Computed values

compound  symmetry  functional  remark  result
Cd$_4$OS$_3$(010) slab  Pmn2$_1$, no. 31  DFT-r2SCAN  -  surface energy 0.5 J/m2
Ge/Al$_x$Ga$_{1-x}$As (x = 0.625) heterostructure, strained to Ge (110)  -  HSE06 + spin-orbit coupling  this method failed a lab check: barrier for electrons  electron barrier from the first layer into the second 0.238 eV
P-6m2 WC(10-11) on Fm-3m InTe(111)  -  r²SCAN+rVV10  -  work of separation 2.04 J/m²; shortest distance across 2.77 Å; contact potential 0.192 eV
In$_{0.3125}$Al$_{0.125}$Ga$_{0.5625}$P$_{0.6875}$Sb$_{0.3125}$/GaAs$_{1-x}$P$_x$ (x = 0.0625) heterostructure, strained to GaAs (001)  -  HSE06 + spin-orbit coupling  -  electron barrier from the first layer into the second -0.249 eV; hole barrier from the first layer into the second 0.254 eV; theoretical first layer's gap 1.35 eV; theoretical second layer's gap 1.35 eV